First-principles data

DFT-r2SCAN run on NaCs₂As₃O₉ (P2₁3) finished: mass per unit volume = 3.79 g/cm^3, energy relative to competing phases = 22 meV per atom, cohesive energy = 4.08 eV/atom
DFT-r2SCAN run on thallium bismuth disulfide (R3̄m) finished: mass per unit volume = 7.26 g/cm^3, energy relative to competing phases = -19 meV per atom, cohesive energy = 3.06 eV/atom
DFT-r2SCAN run on NaNpSbO6 (P312) finished: mass per unit volume = 6.17 g/cm^3, energy relative to competing phases = 138 meV per atom, cohesive energy = 4.96 eV/atom
DFT-r2SCAN run on spinel Ni₃O₄ finished: mass per unit volume = 5.98 g/cm^3, cohesive energy = 4.74 eV/atom, D(E_F) = 0.448 per eV per atom